The Sc_Ga-Si_Ga associate in wurtzite GaN [P6_3mc] (C1-symmetric defect with net charge +1) was studied in HSE06 at r2SCAN's lattice, where its ⟨d(Si–N)⟩ over 4 N neighbors of the defect Si equals 1.776 angstrom.